First-principles data

| crystal | theory | remark | d(Zn–Cl) at the transition state for the bond being cleaved [Å] | magnitude of the TS imaginary frequency with the slab atoms held fixed [1/cm] | net Bader charge of the adsorbate at the transition state [e] | change in forward activation energy on including zero-point energy [eV] |
|---|---|---|---|---|---|---|
| Zn–Cl bond scission of ZnCl* to Zn* + Cl* over W(110) | rev-vdW-DF2 | the saddle is mainly another motion than the bond's breaking | 2.44 | 36 | -0.42 | 0.00 |
| Zn–Cl bond scission of ZnCl* to Zn* + Cl* over Ir(111) | rev-vdW-DF2 | - | 3.80 | 55 | 0.03 | -0.01 |
| bond scission of adsorbed ZnCl2 that gives ZnCl* and Cl* on cobalt (0001) | rev-vdW-DF2 | the saddle is mainly another motion than the bond's breaking; further bonds break past the saddle | 2.31 | 31 | -0.38 | -0.01 |